Calculated properties

Crystal, Space group, System, Theory, Remark, Result
LaCoGa5, "P4/mmm, tetragonal", -, PET-OMat-S (machine-learned potential), -, bulk modulus K 75 GPa
LaFeGe3, "I4mm, tetragonal", "(001) biaxial strain, ε = -2.25%", r2SCAN meta-GGA, -, lowest q = 0 optical phonon frequency ν_opt (minus sign if imaginary) 102.3 cm⁻¹
MnCo2CuN, P4/mmm, -, DFT-LDA, -, density of states within about 0.2 eV of the Fermi energy 0.921 states/eV per atom; spin polarization ratio near the Fermi energy -32.26 %; largest local spin magnetic moment μ_spin 1.641 Bohr magnetons
HfMnRuRh, "F-43m, cubic", -, PBEsol+SOC, -, magnetic moment per atom 1.1 Bohr magnetons per atom
TaRhCo4, "F-43m, cubic", -, PET-OMat-S (machine-learned potential), -, lowest q = 0 optical phonon frequency ν_opt (minus sign if imaginary) 98.54 cm⁻¹
MnInSn, "Pmmm, orthorhombic", -, DFT-LDA, -, magnetic moment per atom 0.0 Bohr magnetons per atom
CsRbHgO2, I4mm, -, r2SCAN meta-GGA, -, electron band mass 0.82 m_0
SrCO3, "Imm2, orthorhombic", -, DFT (PBEsol), -, electron band mass 0.60 m_0
GaAlS2Se, "Cm, monoclinic", "(100) biaxial strain, ε = -0.5%", DFT (PBEsol), -, elastic strain energy 0.386 meV per atom; ⟨σ∥⟩ (tension positive) -0.450 GPa
MgLa2TiO6, "C2/m, monoclinic", -, r2SCAN+D3(BJ)-ATM, -, "lowest q = 0 optical phonon frequency ν_opt (minus sign if imaginary) 83.88 cm⁻¹; mean clamped-ion dielectric constant 4.855; n_avg (long-wavelength limit, mean over directions) 2.203"
Zn5SeTe4, "I-4, tetragonal", -, DFT (PBEsol), without LO-TO splitting, highest-frequency Γ mode without LO–TO splitting 205 cm⁻¹
TlPbGaBr6, "P3, trigonal", -, r2SCANh, -, theoretical minimum direct band gap 3.341 eV
YLu3Zn2In2, "I4mm, tetragonal", -, HSE06 hybrid DFT, -, E_form -0.5 eV atom⁻¹
TaWRu3Co3, "P4mm, tetragonal", -, HSE06 hybrid DFT, -, theoretical band gap 0.0 eV
Cr3N, "P6322, hexagonal", "-4.5% equibiaxial strain in (0001), other strain components zero", r2SCAN meta-GGA, without LO-TO splitting, highest-frequency Γ mode without LO–TO splitting 793 cm⁻¹
Y4AsP2Se, "P2/m, monoclinic", "(001) biaxial strain, ε = -1.5%", r2SCAN meta-GGA, -, lattice constant a 6.908 Å; b-axis lattice constant 3.988 Å; c 7.095 Å; theoretical density 5.131 g cm⁻³; average distance from each atom to its closest neighbor 2.816 Å; smallest first-neighbour distance of selenium 2.907 Å